Simulation summary

Q: What does harmonic transition-state theory on RPBE//rev-vdW-DF2 give for the reaction Ru(CH2CHCHCH2)(PhEt)* → Ru(CH2CHCHCH2)* + PhEt* on Ru(0001) precovered with 0.6 PhEt per nm² (1.59 nm² cell, PhEt: ethylbenzene) (remark: may be too fast, as any rise to the separated fragments isn't counted)?
A: The log10 of the reaction probability per collision from the gas (300 °C, if the layer doesn't block it) is -9.4.

Task: estimate the GGA-PBEsol result for o-HfO$_2$ (Pca2₁, polar) ((111) film, ε$_{biax}$ = +1%, homogeneous ferroelectric switching, layer-swapping path (polar to spacer, spacer to polar)) (remark: not checked against measurements).
Answer: switching barrier 78.2 meV per formula unit and spontaneous polarization (half the charge switched along c) 52.1 μC/cm²